{"formula": "Si–O bond cleavage in Si(OSiH3)F2-OSiH3 (a cluster model of SiO2) by OH⁻ in aqueous solution", "case": "3 extra explicit H2O, [etchant] = 1 M, associative pathway", "xc": "ωB97M-V/C-PCM//B3LYP-D4", "remark": "this method missed its lab check", "G_rel of the reactant complex (RC) at 25 °C, with the infinitely separated reactants set to zero [kJ mol⁻¹]": 32.1, "Gibbs free energy of the first transition state (Si-O bond formation and H transfer) relative to the separated reactants at 25 °C [kJ mol⁻¹]": 35.4, "relative Gibbs energy of the intermediate adduct (25 °C, separated reactants taken as zero) [kJ mol⁻¹]": -56.2, "Gibbs free energy change ΔG on going from the separated reactants to the second TS (Si–O scission) at 25 °C [kJ mol⁻¹]": 7.0, "ΔG of the product complex vs. separated reactants (25 °C) [kJ mol⁻¹]": -47.4}
{"formula": "OH⁻-induced Si–O bond scission in Si(CH3)2F–OSiH3 (low-k OSG cluster model) in aqueous solution", "case": "3 extra explicit H2O, [etchant] = 1 M, associative pathway", "xc": "LC-ωPBE-D3(BJ)/SMD//B3LYP-D4", "remark": "this method missed its lab check", "G_rel of the reactant complex (RC) at 25 °C, with the infinitely separated reactants set to zero [kJ mol⁻¹]": 40.8, "activation free energy from the separated reactants to the first transition state (Si–O bond formation) at 25 °C [kJ mol⁻¹]": 56.5, "relative Gibbs energy of the intermediate adduct (25 °C, separated reactants taken as zero) [kJ mol⁻¹]": 28.4, "Gibbs free energy change ΔG on going from the separated reactants to the second TS (Si–O scission) at 25 °C [kJ mol⁻¹]": 36.5, "ΔG of the product complex vs. separated reactants (25 °C) [kJ mol⁻¹]": 0.6}
{"formula": "Si–O bond-breaking reaction of the SiO2 model cluster Si(OH)2F-OSiH3 with HF and AcOH in water", "case": "associative mechanism, 3 additional explicit waters, preformed etchant complex at 1 mol/L", "xc": "ωB97M-V/C-PCM//B3LYP-D4", "remark": "this method missed its lab check", "G_rel of the reactant complex (RC) at 25 °C, with the infinitely separated reactants set to zero [kJ mol⁻¹]": 29.9, "activation free energy from the separated reactants to the first transition state (Si–F bond formation) at 25 °C [kJ mol⁻¹]": 51.5, "relative free energy ΔG of the adduct IM1 at 25 °C (separated reactants taken as zero) [kJ mol⁻¹]": 21.1, "ΔG of TS2 vs. separated reactants (H transfer, 25 °C) [kJ mol⁻¹]": 38.3, "relative Gibbs energy of the adduct INT2 (25 °C, separated reactants as zero) [kJ mol⁻¹]": 34.2, "Gibbs free energy of TS3 (Si-O bond cleavage) relative to the separated reactants at 25 °C [kJ mol⁻¹]": 31.8}
{"formula": "Ge–Ge bond scission by OH⁻ in water for the germanium model cluster GeH(GeH3)2–GeH3", "case": "3 extra explicit H2O, [etchant] = 1 M, direct route, no adduct", "xc": "r²SCAN-D4/SMD//B3LYP-D4", "remark": "this method missed its lab check", "G_rel of the reactant complex (RC) at 25 °C, with the infinitely separated reactants set to zero [kJ mol⁻¹]": 29.0, "Gibbs free energy of the intermediate (bond cleaved, new group on the central atom) relative to the separated reactants at 25 °C [kJ mol⁻¹]": 89.3, "ΔG of TS2 vs. separated reactants (H transfer, 25 °C) [kJ mol⁻¹]": 99.8, "ΔG of the product complex vs. separated reactants (25 °C) [kJ mol⁻¹]": 40.5}
{"formula": "the aqueous cleavage of the Si-O bond of Si(OH)3-OAl(OH)3⁻ (a cluster model of a silicate of Al) by OH⁻", "case": "3 further explicit waters, etchant at 1 mol/L, associative path", "xc": "LC-ωPBE-D3(BJ)/SMD//B3LYP-D4", "remark": "this method missed its lab check; continuum solvation is poor at so high a charge; includes the metal's uptake of water; the metal may hold too few waters; forms with a further bridge, which can be much lower, were left out", "G_rel of the reactant complex (RC) at 25 °C, with the infinitely separated reactants set to zero [kJ mol⁻¹]": 8.3, "activation free energy from the separated reactants to the first transition state (Si–O bond formation) at 25 °C [kJ mol⁻¹]": 65.3, "relative free energy ΔG of the adduct IM1 at 25 °C (separated reactants taken as zero) [kJ mol⁻¹]": 52.0, "relative Gibbs energy of the adduct INT2 (25 °C, separated reactants as zero) [kJ mol⁻¹]": 80.5, "ΔG of the product complex vs. separated reactants (25 °C) [kJ mol⁻¹]": 24.8}
{"formula": "reaction in which HF cleaves the Zr–N bond of Zr(OH)3-NH2, a model fragment of an oxidised zirconium nitride surface, in an aqueous medium", "case": "3 added explicit waters, c(etchant) = 1 mol/L, via initial addition of the new group to the metal", "xc": "PBE0-D3(BJ)/SMD//B3LYP-D4", "remark": "this method missed its lab check; includes the metal's uptake of water; the metal may hold too few waters", "G_rel of the reactant complex (RC) at 25 °C, with the infinitely separated reactants set to zero [kJ mol⁻¹]": -96.0, "activation free energy from the separated reactants to the first transition state (Zr–F bond formation) at 25 °C [kJ mol⁻¹]": -53.7, "Gibbs free energy of the intermediate (bond intact, new non-water ligand on the metal) relative to the separated reactants at 25 °C [kJ mol⁻¹]": -127.3, "Gibbs free energy change ΔG on going from the separated reactants to the second TS (Zr–N scission) at 25 °C [kJ mol⁻¹]": -82.5, "ΔG of the product complex vs. separated reactants (25 °C) [kJ mol⁻¹]": -117.4}
{"formula": "aqueous cleavage of the Sn-O bond of Sn(CH3)(OH)2-OSn(OH)2CH3 (a cluster model of a tin-oxo resist) by acetic acid", "case": "3 added explicit waters, c(etchant) = 1 mol/L, via initial addition of the new group to the metal", "xc": "LC-ωPBE-D3(BJ)/SMD//B3LYP-D4", "remark": "this method missed its lab check; includes the metal's uptake of water; the metal may hold too few waters; forms with a further bridge, which can be much lower, were left out", "G_rel of the reactant complex (RC) at 25 °C, with the infinitely separated reactants set to zero [kJ mol⁻¹]": -6.3, "Gibbs free energy of the intermediate (bond intact, new non-water ligand on the metal) relative to the separated reactants at 25 °C [kJ mol⁻¹]": -26.0, "ΔG of the product complex vs. separated reactants (25 °C) [kJ mol⁻¹]": -16.4}
{"formula": "aqueous cleavage of the In-O bond of In(OH)2(H2O)-OSi(OH)3 (a cluster model of a silicate of In) by water", "case": "model with 3 extra explicit waters, bond hydrolysis in pure water", "xc": "ωB97M-V/SMD//B3LYP-D4", "remark": "this method missed its lab check; includes the metal's uptake of water; the metal may hold too few waters; forms with a further bridge, which can be much lower, were left out", "G_rel of the reactant complex (RC) at 25 °C, with the infinitely separated reactants set to zero [kJ mol⁻¹]": -26.1, "ΔG‡ (In–O cleavage, 25 °C, vs. separated reactants) [kJ mol⁻¹]": 2.7, "ΔG of the product complex vs. separated reactants (25 °C) [kJ mol⁻¹]": -13.4}
{"formula": "Al-N cleavage by H3PO4(aq) in a model of AlN in alkali (cluster: [Al(OH)3-NH2]⁻)", "case": "3 added explicit waters, c(etchant) = 1 mol/L, via initial addition of the new group to the metal", "xc": "r²SCAN-D4/SMD//B3LYP-D4", "remark": "this method missed its lab check; includes the metal's uptake of water; the metal may hold too few waters", "G_rel of the reactant complex (RC) at 25 °C, with the infinitely separated reactants set to zero [kJ mol⁻¹]": -103.4, "activation free energy from the separated reactants to the first transition state (Al–O bond formation) at 25 °C [kJ mol⁻¹]": -92.5, "Gibbs free energy of the intermediate (bond intact, new non-water ligand on the metal) relative to the separated reactants at 25 °C [kJ mol⁻¹]": -126.3, "Gibbs free energy change ΔG on going from the separated reactants to the second TS (Al–N scission) at 25 °C [kJ mol⁻¹]": -102.3, "ΔG of the product complex vs. separated reactants (25 °C) [kJ mol⁻¹]": -147.2}
{"formula": "oxidation of the Si-H bond in the SiGe cluster model Si(GeH3)(SiH3)2-H by aqueous peracetic acid", "case": "one-step oxidation, [etchant] = 1 M, 3 extra explicit H2O", "xc": "ωB97M-V/SMD//B3LYP-D4", "remark": "this method missed its lab check", "G_rel of the reactant complex (RC) at 25 °C, with the infinitely separated reactants set to zero [kJ mol⁻¹]": 23.0, "ΔG of the product complex vs. separated reactants (25 °C) [kJ mol⁻¹]": -385.2}
{"formula": "oxidation of Si(GeH3)(OH)2–GeH3 (SiGe model cluster) at the Si–Ge bond by CH3COOOH(aq)", "case": "1 M etchant, +3 explicit H2O, multi-step oxidation", "xc": "LC-ωPBE-D3(BJ)/SMD//B3LYP-D4", "remark": "this method missed its lab check", "G_rel of the reactant complex (RC) at 25 °C, with the infinitely separated reactants set to zero [kJ mol⁻¹]": 16.6, "relative Gibbs free energy of TS1 (Si-O bond forming and 2 H transfers, 25 °C, separated reactants set to zero) [kJ mol⁻¹]": 74.7, "relative Gibbs energy of the intermediate adduct (25 °C, separated reactants taken as zero) [kJ mol⁻¹]": 72.5, "ΔG(TS2) vs. separated reactants (Ge–O forming, Si–Ge and O–O breaking, 25 °C) [kJ mol⁻¹]": 85.7, "ΔG of the product complex vs. separated reactants (25 °C) [kJ mol⁻¹]": -452.8}
{"formula": "aqueous Si-Si bond oxidation reaction SiH2(OH)-SiF3 + H2O2 (cluster model of silicon)", "case": "1 M etchant, +3 explicit H2O, multi-step oxidation", "xc": "DLPNO-CCSD(T)/CBS//B3LYP-D4 plus ωB97M-V/SMD solvation", "remark": "this method missed its lab check", "G_rel of the reactant complex (RC) at 25 °C, with the infinitely separated reactants set to zero [kJ mol⁻¹]": 28.8, "Gibbs free energy of the first transition state (Si-O bond formation and H transfer) relative to the separated reactants at 25 °C [kJ mol⁻¹]": 36.8, "free energy ΔG_int at 25 °C of the reaction intermediate prior to bond scission relative to the free reactants [kJ mol⁻¹]": 36.1, "Gibbs free energy change from the separate reactants to transition state 2 (Si–O bond formation, Si–Si and O–O bond rupture, H transfer) at 25 °C [kJ mol⁻¹]": 54.4, "ΔG of the product complex vs. separated reactants (25 °C) [kJ mol⁻¹]": -557.1}
{"formula": "cleavage of the Sn–O bond by HCl in water for the Sn(OH)3-OSn(OH)3 cluster model of SnO2", "case": "explicit solvation by 3 extra waters, 1 molar etchant in preassociated form, bond from metal to entering group formed first", "xc": "ωB97M-V/C-PCM//B3LYP-D4", "remark": "this method missed its lab check; includes the metal's uptake of water; the metal may hold too few waters; forms with a further bridge, which can be much lower, were left out", "G_rel of the reactant complex (RC) at 25 °C, with the infinitely separated reactants set to zero [kJ mol⁻¹]": -110.1, "Gibbs free energy of the first transition state (Sn-Cl bond formation and H transfer) relative to the separated reactants at 25 °C [kJ mol⁻¹]": -85.5, "Gibbs free energy of the intermediate (bond intact, new non-water ligand on the metal) relative to the separated reactants at 25 °C [kJ mol⁻¹]": -147.2, "Gibbs free energy change ΔG on going from the separated reactants to the second TS (Sn–O scission) at 25 °C [kJ mol⁻¹]": -104.5, "ΔG of the product complex vs. separated reactants (25 °C) [kJ mol⁻¹]": -112.2}
{"formula": "splitting of the Si(OH)F-Si bond by OH⁻ at a (100)-type edge atom of a water-solvated ten-atom silicon cage with dangling bonds saturated by hydrogen", "case": "3 extra explicit H2O, [etchant] = 1 M, associative pathway", "xc": "PBE0-D3(BJ)/SMD//B3LYP-D4", "remark": "this method missed its lab check", "G_rel of the reactant complex (RC) at 25 °C, with the infinitely separated reactants set to zero [kJ mol⁻¹]": -31.6, "Gibbs free energy of the first transition state (Si-O bond formation and H transfer) relative to the separated reactants at 25 °C [kJ mol⁻¹]": 35.3, "relative free energy ΔG of the adduct IM1 at 25 °C (separated reactants taken as zero) [kJ mol⁻¹]": -26.4, "relative Gibbs energy of TS2 (Si-Si cleavage, 25 °C, separated reactants = 0) [kJ mol⁻¹]": -18.5, "second-intermediate free energy referenced to the free reactants (bond broken, entering group bonded to the centre, 25 °C) [kJ mol⁻¹]": -37.5, "free energy of the third activated complex (H transfer) relative to the sum of the individual reactant free energies at 25 °C [kJ mol⁻¹]": -28.7}
{"formula": "Si-O bond-breaking step in wet etching of low-k OSG (modeled by the Si(OSiH3)2(CH3)-OSiH3 cluster) by HF plus H3O⁺ in water", "case": "microsolvated by 3 additional H2O, c(preassociated etchant) = 1 mol/L, direct path without an adduct", "xc": "ωB97M-V/SMD//B3LYP-D4", "remark": "this method missed its lab check", "G_rel of the reactant complex (RC) at 25 °C, with the infinitely separated reactants set to zero [kJ mol⁻¹]": 32.6, "G(TS) − G(separated reactants) for Si–F bond making, Si–O bond breaking and 3 H transfers at 25 °C [kJ mol⁻¹]": 82.6, "ΔG of the product complex vs. separated reactants (25 °C) [kJ mol⁻¹]": 21.7}
{"formula": "the aqueous cleavage of the Si-O bond of SiH2(OH)-OSiH3 (a cluster model of hydrogen silsesquioxane) by HF2⁻", "case": "3 further explicit waters, etchant at 1 mol/L, associative path", "xc": "LC-ωPBE-D3(BJ)/SMD//B3LYP-D4", "remark": "this method missed its lab check", "G_rel of the reactant complex (RC) at 25 °C, with the infinitely separated reactants set to zero [kJ mol⁻¹]": 23.9, "activation free energy from the separated reactants to the first transition state (Si–F bond formation) at 25 °C [kJ mol⁻¹]": 47.0, "relative Gibbs energy of the intermediate adduct (25 °C, separated reactants taken as zero) [kJ mol⁻¹]": 31.2, "ΔG of the product complex vs. separated reactants (25 °C) [kJ mol⁻¹]": 13.1}
{"formula": "acid hydrolysis of the Si–N bond in the silicon nitride cluster model Si(NH2)F2-NHSiH3 by H3O⁺ in aqueous solution", "case": "3 extra explicit H2O, [etchant] = 1 M, associative pathway", "xc": "ωB97M-V/C-PCM//B3LYP-D4", "remark": "this method missed its lab check", "G_rel of the reactant complex (RC) at 25 °C, with the infinitely separated reactants set to zero [kJ mol⁻¹]": 25.3, "activation free energy from the separated reactants to the first transition state (Si–O bond formation) at 25 °C [kJ mol⁻¹]": 34.5, "relative free energy ΔG of the adduct IM1 at 25 °C (separated reactants taken as zero) [kJ mol⁻¹]": -8.7, "relative Gibbs energy of the adduct INT2 (25 °C, separated reactants as zero) [kJ mol⁻¹]": -1.2, "Gibbs free energy of TS3 (2 H transfers) relative to the separated reactants at 25 °C [kJ mol⁻¹]": 2.8, "G_rel of the 3rd intermediate (adduct, T = 25 °C, zero at isolated reactants) [kJ mol⁻¹]": -40.8}
{"formula": "the aqueous cleavage of the Si-O bond of Si(C(CH3)3)(OH)2-OSiH3 (a cluster model of a low-k film or a silane's monolayer) by OH⁻", "case": "3 further explicit waters, etchant at 1 mol/L, associative path", "xc": "PBE0-D3(BJ)/SMD//B3LYP-D4", "remark": "this method missed its lab check", "G_rel of the reactant complex (RC) at 25 °C, with the infinitely separated reactants set to zero [kJ mol⁻¹]": -12.8, "activation free energy from the separated reactants to the first transition state (Si–O bond formation) at 25 °C [kJ mol⁻¹]": 68.8, "relative Gibbs energy of the intermediate adduct (25 °C, separated reactants taken as zero) [kJ mol⁻¹]": 48.0, "Gibbs free energy change ΔG on going from the separated reactants to the second TS (Si–O scission) at 25 °C [kJ mol⁻¹]": 60.4, "ΔG of the product complex vs. separated reactants (25 °C) [kJ mol⁻¹]": -10.5}
{"formula": "reaction [B(OH)2F–F]⁻(aq) + H2O (B–F bond scission)", "case": "3 further explicit waters, in pure water, dissociative path", "xc": "r²SCAN-D4/SMD//B3LYP-D4", "remark": "this method missed its lab check", "G_rel of the reactant complex (RC) at 25 °C, with the infinitely separated reactants set to zero [kJ mol⁻¹]": 5.6, "Gibbs energy of the first transition state relative to the separated reactants (B-F breaks, 25 °C) [kJ/mol]": 46.0, "G(intermediate) − G(separated reactants) at 25 °C (bond cleaved, no new bond in its place) [kJ mol⁻¹]": 14.9, "Gibbs energy of the B–O bond-forming transition state (TS2) at 25 °C measured from the reactants at infinite separation [kJ mol⁻¹]": 45.9, "ΔG of the product complex vs. separated reactants (25 °C) [kJ mol⁻¹]": 25.4}
{"formula": "aqueous cleavage of the Sn-O bond of Sn(OH)3-OSn(OH)2CH3 (a cluster model of a tin-oxo resist) by water", "case": "model with 3 extra explicit waters, bond hydrolysis in pure water", "xc": "ωB97M-V/SMD//B3LYP-D4", "remark": "this method missed its lab check; includes the metal's uptake of water; the metal may hold too few waters; forms with a further bridge, which can be much lower, were left out", "G_rel of the reactant complex (RC) at 25 °C, with the infinitely separated reactants set to zero [kJ mol⁻¹]": -49.7, "ΔG‡ (Sn–O cleavage, 25 °C, vs. separated reactants) [kJ mol⁻¹]": -8.9, "ΔG of the product complex vs. separated reactants (25 °C) [kJ mol⁻¹]": -13.2}
{"formula": "aqueous Si(OH)3-CH2SiH3 + HF2⁻ reaction (Si-C bond broken, SiC or SiCO cluster model)", "case": "2 extra explicit H2O, [etchant] = 1 M, associative pathway", "xc": "PBE0-D3(BJ)/SMD//B3LYP-D4", "remark": "this method missed its lab check", "G_rel of the reactant complex (RC) at 25 °C, with the infinitely separated reactants set to zero [kJ mol⁻¹]": 3.5, "activation free energy from the separated reactants to the first transition state (Si–F bond formation) at 25 °C [kJ mol⁻¹]": 59.1, "relative Gibbs energy of the intermediate adduct (25 °C, separated reactants taken as zero) [kJ mol⁻¹]": 38.0, "ΔG(isolated reactants → transition state 2) for Si–C cleavage accompanied by H transfer at 25 °C [kJ mol⁻¹]": 145.5, "ΔG of the product complex vs. separated reactants (25 °C) [kJ mol⁻¹]": -77.6}
{"formula": "aqueous cleavage of the Si-O bond of SiF3-OAs(OH)2 (a cluster model of arsenic-doped oxide) by water (helped by H3PO4)", "case": "3 extra explicit H2O, [etchant] = 1 M, associative pathway", "xc": "PBE0-D3(BJ)/SMD//B3LYP-D4", "remark": "this method missed its lab check", "G_rel of the reactant complex (RC) at 25 °C, with the infinitely separated reactants set to zero [kJ mol⁻¹]": 16.8, "activation free energy from the separated reactants to the first transition state (Si–O bond formation) at 25 °C [kJ mol⁻¹]": 24.3, "relative free energy ΔG of the adduct IM1 at 25 °C (separated reactants taken as zero) [kJ mol⁻¹]": 12.9, "ΔG of TS2 vs. separated reactants (H transfer, 25 °C) [kJ mol⁻¹]": 29.0, "relative Gibbs energy of the adduct INT2 (25 °C, separated reactants as zero) [kJ mol⁻¹]": 7.9, "free energy of the third activated complex (H transfer) relative to the sum of the individual reactant free energies at 25 °C [kJ mol⁻¹]": 26.0}
{"formula": "aqueous etch step in which water breaks the Si-O bond of the Al-silicate cluster Si(OH)3-OAl(OH)2(H2O) with the aid of H3PO4", "case": "3 extra explicit H2O, [etchant] = 1 M, associative pathway", "xc": "r²SCAN-D4/SMD//B3LYP-D4", "remark": "this method missed its lab check; includes the metal's uptake of water; the metal may hold too few waters; forms with a further bridge, which can be much lower, were left out", "G_rel of the reactant complex (RC) at 25 °C, with the infinitely separated reactants set to zero [kJ mol⁻¹]": -32.6, "activation free energy from the separated reactants to the first transition state (Si–O bond formation) at 25 °C [kJ mol⁻¹]": 34.0, "relative free energy ΔG of the adduct IM1 at 25 °C (separated reactants taken as zero) [kJ mol⁻¹]": 31.1, "relative Gibbs energy of the adduct INT2 (25 °C, separated reactants as zero) [kJ mol⁻¹]": 38.9, "free energy of the third activated complex (H transfer) relative to the sum of the individual reactant free energies at 25 °C [kJ mol⁻¹]": 36.8, "G_rel of the 3rd intermediate (adduct, T = 25 °C, zero at isolated reactants) [kJ mol⁻¹]": 39.2}
{"formula": "breaking of the Hf–O bond in the HfO2 model compound Hf(OH)3-OHf(OH)3 by ethanoic acid under aqueous conditions", "case": "3 added explicit waters, c(etchant) = 1 mol/L, via initial addition of the new group to the metal", "xc": "PBE0-D3(BJ)/SMD//B3LYP-D4", "remark": "this method missed its lab check; includes the metal's uptake of water; the metal may hold too few waters; forms with a further bridge, which can be much lower, were left out", "G_rel of the reactant complex (RC) at 25 °C, with the infinitely separated reactants set to zero [kJ mol⁻¹]": -68.5, "activation free energy from the separated reactants to the first transition state (Hf–O bond formation) at 25 °C [kJ mol⁻¹]": -51.2, "ΔG of the first intermediate (bond unbroken, new non-aqua ligand on the metal) vs. separated reactants at 25 °C [kJ mol⁻¹]": -111.1, "Gibbs energy of the 2nd intermediate with respect to the infinitely separated reactants at 25 °C (bond retained, new group other than water coordinated to the metal) [kJ mol⁻¹]": -73.1, "Gibbs free energy of TS3 (Hf-O bond cleavage) relative to the separated reactants at 25 °C [kJ mol⁻¹]": -63.5, "ΔG of the product complex vs. separated reactants (25 °C) [kJ mol⁻¹]": -72.9}
{"formula": "the aqueous oxidation of the Si-Si bond of SiH2-SiH2 in the ring SiH2(SiH2)5 (a cluster model of amorphous silicon) by HO2⁻", "case": "3 further explicit waters, etchant at 1 mol/L, multistep oxidation", "xc": "ωB97M-V/SMD//B3LYP-D4", "remark": "this method missed its lab check", "G_rel of the reactant complex (RC) at 25 °C, with the infinitely separated reactants set to zero [kJ mol⁻¹]": 25.2, "activation free energy from the separated reactants to the first transition state (Si–O bond formation) at 25 °C [kJ mol⁻¹]": 32.9, "relative Gibbs energy of the intermediate adduct (25 °C, separated reactants taken as zero) [kJ mol⁻¹]": 15.2, "Gibbs free energy change from the separate reactants to transition state 2 (Si–O bond formation, Si–Si and O–O bond rupture, H transfer) at 25 °C [kJ mol⁻¹]": 48.1, "ΔG of the product complex vs. separated reactants (25 °C) [kJ mol⁻¹]": -481.5}
{"formula": "the aqueous cleavage of the P-O bond of PO(OH)2-OPO(OH)2 (a cluster model of phosphosilicate glass) by water", "case": "3 further explicit waters, in pure water, direct path with no adduct", "xc": "DLPNO-CCSD(T)/CBS//B3LYP-D4 plus ωB97M-V/SMD solvation", "remark": "this method missed its lab check", "G_rel of the reactant complex (RC) at 25 °C, with the infinitely separated reactants set to zero [kJ mol⁻¹]": -33.7, "ΔG(separated reactants → TS, 25 °C) for concerted P–O bond formation and cleavage with 3 H transfers [kJ mol⁻¹]": 73.9, "ΔG of the product complex vs. separated reactants (25 °C) [kJ mol⁻¹]": -58.0}
{"formula": "Si–H oxidation in Si(SiH3)2(OH)–H (Si model cluster) by HO2⁻(aq)", "case": "1 M etchant, +3 explicit H2O, multi-step oxidation", "xc": "r²SCAN-D4/SMD//B3LYP-D4", "remark": "this method missed its lab check", "G_rel of the reactant complex (RC) at 25 °C, with the infinitely separated reactants set to zero [kJ mol⁻¹]": -18.5, "activation free energy from the separated reactants to the first transition state (Si–O bond formation) at 25 °C [kJ mol⁻¹]": 13.3, "relative Gibbs energy of the intermediate adduct (25 °C, separated reactants taken as zero) [kJ mol⁻¹]": 3.7, "second transition-state free energy at 25 °C for oxygen–hydrogen bond formation with hydrogen transfer and cleavage of the Si–H and O–O bonds, referenced to infinitely separated reactants [kJ mol⁻¹]": 6.5, "ΔG of the product complex vs. separated reactants (25 °C) [kJ mol⁻¹]": -446.2}
{"formula": "the aqueous cleavage of the Si-N bond of Si(NH2)3-N(SiH3)2 (a cluster model of silicon nitride) by H2SO4", "case": "3 further explicit waters, etchant at 1 mol/L, its parts already together, associative path", "xc": "PBE0-D3(BJ)/SMD//B3LYP-D4", "remark": "this method missed its lab check", "G_rel of the reactant complex (RC) at 25 °C, with the infinitely separated reactants set to zero [kJ mol⁻¹]": -40.1, "activation free energy from the separated reactants to the first transition state (Si–O bond formation) at 25 °C [kJ mol⁻¹]": -18.0, "relative free energy ΔG of the adduct IM1 at 25 °C (separated reactants taken as zero) [kJ mol⁻¹]": -45.8, "relative Gibbs energy of the adduct INT2 (25 °C, separated reactants as zero) [kJ mol⁻¹]": -93.1, "free energy of the third activated complex (H transfer) relative to the sum of the individual reactant free energies at 25 °C [kJ mol⁻¹]": -94.4, "G_rel of the 3rd intermediate (adduct, T = 25 °C, zero at isolated reactants) [kJ mol⁻¹]": -94.8}
{"formula": "cleavage of the Ge–Si bond by HF in water for the GeH(OH)2-SiH3 cluster model of SiGe", "case": "3 extra explicit H2O, [etchant] = 1 M, associative pathway", "xc": "r²SCAN-D4/SMD//B3LYP-D4", "remark": "this method missed its lab check", "G_rel of the reactant complex (RC) at 25 °C, with the infinitely separated reactants set to zero [kJ mol⁻¹]": 11.8, "relative free energy ΔG of the adduct IM1 at 25 °C (separated reactants taken as zero) [kJ mol⁻¹]": 45.3, "Gibbs free energy change ΔG on going from the separated reactants to the second TS (Ge–Si scission) at 25 °C [kJ mol⁻¹]": 146.3, "second-intermediate free energy referenced to the free reactants (bond broken, entering group bonded to the centre, 25 °C) [kJ mol⁻¹]": 138.2, "ΔG of the product complex vs. separated reactants (25 °C) [kJ mol⁻¹]": -15.4}
{"formula": "aqueous cleavage of the Si-N bond of SiCl(OH)2-NHSiH3 (a cluster model of nitride with leftover Cl) by acid hydrolysis with H3O⁺", "case": "3 extra explicit H2O, [etchant] = 1 M, associative pathway", "xc": "ωB97M-V/C-PCM//B3LYP-D4", "remark": "this method missed its lab check", "G_rel of the reactant complex (RC) at 25 °C, with the infinitely separated reactants set to zero [kJ mol⁻¹]": 40.4, "activation free energy from the separated reactants to the first transition state (Si–O bond formation) at 25 °C [kJ mol⁻¹]": 49.5, "relative free energy ΔG of the adduct IM1 at 25 °C (separated reactants taken as zero) [kJ mol⁻¹]": 29.1, "ΔG of TS2 vs. separated reactants (H transfer, 25 °C) [kJ mol⁻¹]": 35.8, "relative Gibbs energy of the adduct INT2 (25 °C, separated reactants as zero) [kJ mol⁻¹]": 22.3, "Gibbs free energy of TS3 (Si-N bond cleavage) relative to the separated reactants at 25 °C [kJ mol⁻¹]": 49.8}
{"formula": "the aqueous cleavage of the Si-N bond of Si(NH2)3-NHSiH3 (a cluster model of silicon nitride) by HF", "case": "3 further explicit waters, etchant at 1 mol/L, associative path", "xc": "ωB97M-V/C-PCM//B3LYP-D4", "remark": "this method missed its lab check", "G_rel of the reactant complex (RC) at 25 °C, with the infinitely separated reactants set to zero [kJ mol⁻¹]": 12.0, "activation free energy from the separated reactants to the first transition state (Si–F bond formation) at 25 °C [kJ mol⁻¹]": 20.5, "relative free energy ΔG of the adduct IM1 at 25 °C (separated reactants taken as zero) [kJ mol⁻¹]": -41.2, "relative Gibbs energy of the adduct INT2 (25 °C, separated reactants as zero) [kJ mol⁻¹]": 16.3, "free energy of the third activated complex (H transfer) relative to the sum of the individual reactant free energies at 25 °C [kJ mol⁻¹]": 23.1, "G_rel of the 3rd intermediate (adduct, T = 25 °C, zero at isolated reactants) [kJ mol⁻¹]": -0.3}
{"formula": "the aqueous cleavage of the B-O bond of [B(OH)2F-OSiH3]⁻ (a cluster model of borosilicate glass) by OH⁻", "case": "3 further explicit waters, etchant at 1 mol/L, dissociative path", "xc": "r²SCAN-D4/SMD//B3LYP-D4", "remark": "this method missed its lab check; continuum solvation is poor at so high a charge", "G_rel of the reactant complex (RC) at 25 °C, with the infinitely separated reactants set to zero [kJ mol⁻¹]": 27.6, "Gibbs energy of the first transition state relative to the separated reactants (B-O breaks, 25 °C) [kJ/mol]": 63.8, "G(intermediate) − G(separated reactants) at 25 °C (bond cleaved, no new bond in its place) [kJ mol⁻¹]": 26.0, "free energy of the second transition state (B-O bond formation with 2 hydrogen transfers) with respect to the isolated reactants at 25 °C [kJ mol⁻¹]": 63.1, "ΔG of the product complex vs. separated reactants (25 °C) [kJ mol⁻¹]": 1.4}